Calculated properties

Compound  Space group  Case  Method  Total energy per atom referenced to zero strain [meV per atom]  σ_uniaxial (tensile > 0) [GPa]
ordered Ba₀.₅Ca₀.₅TiO₃  P4/mmm  ε_[001] = +1%, uniaxial  rigid-ion Morse (force field)  0.634  1.637
ferroelectric lithium tantalate  R3c  ε_[112̄0] = +1.5%, uniaxial  r2SCAN meta-GGA  1.551  3.135